DFT results

formula  symmetry  case  method  remark  magnetic moment per atom [μB/atom]  experiment
CoAu2CuSn2  No. 71  uniaxial [100] strain of -1.5%  HSE  not the ground state  0.32  -
Hf2VC  No. 194  -  GGA-PBEsol  -  0.25  -
CrZnSn2O6  R3  -  DFT-LDA  -  0.33  -
CoPt2Pd  No. 2  -  HSE  -  0.81  -
nickel carbodiimide  No. 166  -  r²SCAN  -  0.00  -
PdNi2Ga  No. 123  -  TM  -  0.21  -
CoPt3Ni4  No. 123  -  GGA-PBEsol  -  0.68  -
TiV2S4Se2  No. 164  using the TiSn2S4Se2 cell parameters  DFT-LDA  -  0.24  -
MnAu7  No. 139  using the MnPt7 cell parameters  r²SCAN  -  0.00  -
Sn2MnTe4  C2/m  -  MGGAC  -  0.58  -
copper chromium diselenide  No. 160  -  HSE12s  -  0.75  -
TaIrCoAl  No. 160  biaxially strained by -3% in the (110) plane  r2SCAN+rVV10  -  0.00  -
VAu2  No. 63  -  GGA-PBEsol  -  0.00  -
D03 trimanganese silicide  -  -  r²SCAN  doubtful: the run may have ended in a false, metastable or unconverged electronic or spin state  0.75  -
Pt7Ni  No. 225  biaxially strained by -1% in the (001) plane  WC  doubtful  0.25  -
Sc6Co4NiPd  No. 139  -  rVV10  -  0.15  -
Mn2Al2Ge  No. 164  -  BEEF-vdW  -  0.80  -
ZrCoNi4  No. 216  under 2.5 GPa  r²SCAN  -  0.43  -
La2Co3Ni  No. 166  -  r²SCAN  doubtful: it relaxed to a cell whose proportions differ from the given one's by over 8%  0.50  -
ScMnRh2  No. 123  -  optPBE-vdW  -  1.09  -
Cs2KMoBr6  No. 225  using the Cs2KMoCl6 cell parameters  OFR2  -  0.30  -
CuSiSO2  Pmc21  at 4 GPa  HSE06+D3(BJ)  doubtful: it relaxed to a cell whose proportions differ from the given one's by over 8%  0.20  -
L12 Ni3Fe  Pm-3m  -1.2% biaxial strain in the (001) plane  HSE  -  1.52  unstrained Fe0.25Ni0.75 (Pm-3m): saturation moment per atom = 1.22 μB (single crystal, 300 K, atomically ordered, volume magnetization)
Hf2VSe4Te2  No. 156  using the Hf2SnSe4Te2 cell parameters  MGGAC  -  0.14  -